Simulation summary

Formula; Case; Theory; Remark; Energy of the heaped or upright form less the flat-lying form [eV]
6-atom tungsten cluster on the (110) surface of tantalum; non-reacted adsorption configuration; PBEsol; the same calculation in r2SCAN+rVV10 missed its lab check; 1.81
2-atom Ta cluster on α-cristobalite SiO₂(101) with 4.9 F per 100 Å²; non-reacted adsorption configuration; PBEsol; "the same calculation in r2SCAN+rVV10 missed its lab check; an atom lies within the surface; rests on an intact structure that is metastable against reacting with the surface"; 0.94
supported Ni_5 cluster on bare c-TaN(100) with a distorted substrate; non-reacted adsorption configuration; RPBE; "the same calculation in r2SCAN+rVV10 missed its lab check; a soft, vacancy-free slab, unlike the real crystal; the flat form isn't level"; -0.06
a 4-atom Al cluster on 4H-SiC(0001), with one H on each top Si atom; unreacted with the surface; r2SCAN+rVV10; "this method missed its lab check; a larger cell may hold a lower, longer shape"; 0.12
W_6 on single-layer MoS₂; non-reacted adsorption configuration; r2SCAN+rVV10; "this method missed its lab check; rests on an intact structure that is metastable against reacting with the surface"; -3.32
Ta_4 on clean AlN(10-10); non-reacted adsorption configuration; rev-vdW-DF2; "the same calculation in r2SCAN+rVV10 missed its lab check; the flat form isn't level"; 0.74
a 5-atom Au cluster on TiN(111), with a full layer of NH in the places of the next N; unreacted with the surface; PBEsol; "the same calculation in r2SCAN+rVV10 missed its lab check; a larger cell may hold a lower, longer shape; an idealized termination"; 0.60
supported Bi_4 cluster on bare α-Al₂O₃(0001); non-reacted adsorption configuration; r2SCAN+rVV10; "this method missed its lab check; the flat form isn't level"; -0.49
Ru_5 cluster on the clean W-terminated WC(0001) surface; non-reacted adsorption configuration; r2SCAN+rVV10; this method missed its lab check; 2.70
6-atom Pd cluster on the unpassivated (001) surface of β-Mo₂N-type tetragonal W₂N; non-reacted adsorption configuration; r2SCAN+rVV10; "this method missed its lab check; the slab's magnetism may be an artefact; the surface is metastable, as it has a lower form; the flat form isn't level"; 1.35
Mo_5 cluster on uncovered β-Si₃N₄(0001); non-reacted adsorption configuration; r2SCAN+rVV10; "this method missed its lab check; an atom lies within the surface; the surface is metastable, as it has a lower form; the flat form isn't level"; 0.79
a 2-atom Cu cluster on monolayer 1T-HfS2; unreacted with the surface; PBEsol; the same calculation in r2SCAN+rVV10 missed its lab check; 1.31
Sb_5 supported on single-layer h-BN; non-reacted adsorption configuration; rev-vdW-DF2; the same calculation in r2SCAN+rVV10 missed its lab check; -1.98
Cu_2 on single-layer MoSe₂; non-reacted adsorption configuration; HSE06+D3(BJ)//r2SCAN+rVV10; the same calculation in r2SCAN+rVV10 missed its lab check; 0.03
Ir_5 cluster adsorbed on Ir(111); non-reacted adsorption configuration; PBEsol; the same calculation in r2SCAN+rVV10 missed its lab check; 0.70
5-atom molybdenum cluster on the (111) surface of aluminum; non-reacted adsorption configuration; PBEsol; "the same calculation in r2SCAN+rVV10 missed its lab check; rests on an intact structure that is metastable against reacting with the surface"; 0.02